When the reaction O-H* + Ru(acac)2(CO)2 → O-Ru(acac)(CO)2* + Hacac (Ru(acac)2(CO)2 = bis(acetylacetonato)dicarbonylruthenium) at a full inhibitor layer of (dimethylamino)trimethylsilane (bound by SiMe3(NMe2) + H* → SiC3H9* + C2H7N; 0.7 per nm²) on methylated amorphous SiO2 (a model of SiOCH), with 2.8 Si-CH3 and 1.4 OH per nm² (1.45 nm² cell, gas at 10 Pa) is calculated with transition-state theory on HSE06-D3(BJ)//r2SCAN+rVV10 (remark: not checked against measurements; from a constrained structure, not a true saddle; one patch of a glass that a learned potential made; the slab may have a lower form; the top may be a constrained point on the way into the layer; with estimated vibrations), the lg(r_net / s⁻¹) per site, competing pathways excluded, T = 150 °C is -17.9, the lg(r_net / s⁻¹) per site, competing pathways excluded, T = 250 °C is -15.1 and the lg(r_net / s⁻¹) per site, competing pathways excluded, T = 350 °C is -13.2.

We ran transition-state theory on rev-vdW-DF2//r2SCAN+rVV10 on the reaction Ru(C6H6)(chd) → Ru(C6H6)* + chd (Ru(C6H6)(chd) = (benzene)(1,3-cyclohexadiene)ruthenium) at a full inhibitor layer of acetic acid (bound by AcOH + NH2* → C2H3O2* + NH3; 4.3 per nm²) on a-Si3N4 slab terminated by NH2 (4.3 nm⁻²) and NH (4.3 nm⁻²) (1.16 nm² periodic slab, gas held at 10 Pa) (remark: not checked against measurements; from a constrained structure, not a true saddle; its edge-sharing tetrahedra may be unusually reactive; one patch of a glass that a learned potential made; the constraint may raise the top; the slab has a lower form; the true top may be higher; with estimated vibrations) and found that its lg(r_net / s⁻¹) per site, competing pathways excluded, T = 150 °C is -39.5, its lg(r_net / s⁻¹) per site, competing pathways excluded, T = 250 °C is -32.1 and its lg(r_net / s⁻¹) per site, competing pathways excluded, T = 350 °C is -27.1.

We ran transition-state theory on r2SCAN+rVV10 on the reaction Hf(NMe2)4 → C8H23HfN4* + H* (by C-H scission; Hf(NMe2)4 = tetrakis(dimethylamido)hafnium) at a full inhibitor layer of (dimethylamino)trimethylsilane (bound by SiMe3(NMe2) → SiC5H14N* + ½ H2; 1.9 per nm²) on bare ruthenium(0001) (1.57 nm² periodic slab, gas held at 10 Pa) (remark: not checked against measurements; assumes that the H is carried off; the inhibitors move aside, over an unknown barrier; with estimated vibrations) and found that its lg(r_net / s⁻¹) per site, competing pathways excluded, T = 150 °C is -8.1, its lg(r_net / s⁻¹) per site, competing pathways excluded, T = 250 °C is -7.9 and its lg(r_net / s⁻¹) per site, competing pathways excluded, T = 350 °C is -7.6.

When the reaction O-H* + Hf(MeCp)2Me(OMe) → O-Hf(MeCp)2(OMe)* + CH4 (Hf(MeCp)2Me(OMe) = methoxo(methyl)bis(methylcyclopentadienyl)hafnium) at a full inhibitor layer of butanethiol (bound by BuSH + OH* → C4H9S* + H2O; 3.3 per nm²) on amorphous HfO2 film surface with an areal OH density of 6.7/nm² (1.19 nm² periodic slab, gas held at 10 Pa) is calculated with transition-state theory on ωB97M-V//r2SCAN+rVV10 (remark: not checked against measurements; a surface atom is drawn up, over an unknown barrier; an unconfirmed saddle; one patch of a glass that a learned potential made; the separated products may be too high; with estimated vibrations), the lg(r_net / s⁻¹) per site, competing pathways excluded, T = 150 °C is -23.2, the lg(r_net / s⁻¹) per site, competing pathways excluded, T = 250 °C is -19.7 and the lg(r_net / s⁻¹) per site, competing pathways excluded, T = 350 °C is -17.3.